{"formula": "trigonal CaMnF6", "sg": "P312", "case": "Sr_Ca defect, 1 out of 6", "xc": "r2SCAN+rVV10", "total spin moment ms of the cell [Bohr magnetons]": 18, "maximum spin magnetic moment on a single atom [Bohr magnetons]": 2.560}
{"formula": "cubic Si8C7Ge", "sg": "F-43m", "case": "C_i× defect, 64-atom supercell", "xc": "PBEsol", "remark": "doubtful: the moment doesn't fit the electron count, so bands are partly filled on this k-mesh", "total spin moment ms of the cell [Bohr magnetons]": 1.756, "maximum spin magnetic moment on a single atom [Bohr magnetons]": 0.247}
{"formula": "trigonal MgZn2SeTe2", "sg": "P3m1", "case": "H_i× defect, 24-atom supercell", "xc": "LAK", "remark": "doubtful", "total spin moment ms of the cell [Bohr magnetons]": 0.094, "maximum spin magnetic moment on a single atom [Bohr magnetons]": 0.016}
{"formula": "Ni3In", "sg": "P63/mmc", "case": "Pt substituting for In, 1 in 6", "xc": "PBEsol", "remark": "doubtful", "total spin moment ms of the cell [Bohr magnetons]": 3.255}
{"formula": "tetragonal molybdenum(VI) tetrachloride oxide", "sg": "I4", "case": "N_O defect, 1 out of 4", "xc": "DD-r2SCANH", "total spin moment ms of the cell [Bohr magnetons]": 1, "maximum spin magnetic moment on a single atom [Bohr magnetons]": 0.365}
{"formula": "tetragonal Rb2MnBr4", "sg": "I4/mmm", "case": "Sr_Rb defect, 1 out of 8", "xc": "PBEsol", "remark": "doubtful", "total spin moment ms of the cell [Bohr magnetons]": 0.059, "maximum spin magnetic moment on a single atom [Bohr magnetons]": 4.197}
{"formula": "trigonal ScGa2Al3N6", "sg": "P3m1", "case": "S_N defect (site 4 of 6), 1 out of 18", "xc": "OFR2", "total spin moment ms of the cell [Bohr magnetons]": 0.956, "maximum spin magnetic moment on a single atom [Bohr magnetons]": 0.109}
{"formula": "cubic calcium difluoride", "case": "Mn_Ca defect, 1 out of 8", "xc": "r2SCAN", "total spin moment ms of the cell [Bohr magnetons]": 5, "maximum spin magnetic moment on a single atom [Bohr magnetons]": 4.584}
{"formula": "CrNbCN", "sg": "P4/mmm", "case": "neutral C vacancy, 32-atom cell", "xc": "HSEsol", "total spin moment ms of the cell [Bohr magnetons]": 0.002, "maximum spin magnetic moment on a single atom [Bohr magnetons]": 2.711}
{"formula": "ZrBrCl", "case": "Se_Cl defect in a sheet, 25% Se substitution", "xc": "TM", "total spin moment ms of the cell [Bohr magnetons]": 0.993, "maximum spin magnetic moment on a single atom [Bohr magnetons]": 0.256}
{"formula": "orthorhombic zinc metagermanate", "sg": "Pnma", "case": "Mg_Ge defect, 1 out of 8", "xc": "r2SCAN", "total spin moment ms of the cell [Bohr magnetons]": 2, "maximum spin magnetic moment on a single atom [Bohr magnetons]": 0.170}
{"formula": "triclinic K2MgH4Cr2O10", "sg": "P-1", "case": "Br_O defect (site 3 of 5), 1 out of 20", "xc": "r2SCAN", "total spin moment ms of the cell [Bohr magnetons]": 0.999, "maximum spin magnetic moment on a single atom [Bohr magnetons]": 0.914}
{"formula": "monoclinic elemental silicon", "sg": "C2/m", "case": "v_Si× defect (site 2 of 3), 54-atom supercell", "xc": "DD-r2SCANH", "remark": "doubtful", "total spin moment ms of the cell [Bohr magnetons]": 2}
{"formula": "AgCrO3F", "sg": "C2/m", "case": "N substituting for O (1-fold site), 16.7% N", "xc": "optB88-vdW", "total spin moment ms of the cell [Bohr magnetons]": 1, "maximum spin magnetic moment on a single atom [Bohr magnetons]": 0.354}
{"formula": "triclinic MgMnVP2O8F2", "sg": "P-1", "case": "neutral native vanadium interstitial, 30-atom supercell", "xc": "PBEsol", "total spin moment ms of the cell [Bohr magnetons]": 17, "maximum spin magnetic moment on a single atom [Bohr magnetons]": 4.211}
{"formula": "YAgHfS4", "sg": "Imma", "case": "Ta substituting for Hf, 12.5% Ta", "xc": "PBEsol", "remark": "doubtful", "total spin moment ms of the cell [Bohr magnetons]": 0.116, "maximum spin magnetic moment on a single atom [Bohr magnetons]": 0.041}